With LDA, we obtain for the (100) surface plane of scandium bismuth oxide (Sc4Bi2O) (I4/mmm) (10.7 Å slab) a near-Fermi-level density of states (DOS, window half-width ≈ 0.2 eV) of 1.009 states/eV per atom.